Simulation summary

## ordered Sn₀.₂Si₀.₈ (space group Cm), +2.4% equibiaxial strain in (001)
HSEsol results
computed minimum direct band gap: 0.643 eV

## SnSi₂O₆ (space group C222)
DFT-PBEsol results
crystal density: 3.057 g/cc
average nearest-neighbor distance ⟨dNN⟩: 1.661 angstrom
cell length a: 5.240 angstrom
cell length b: 9.543 angstrom
cell length c: 5.883 angstrom
mean distance d_avg of the 4 nearest atoms from the Sn site: 1.924 angstrom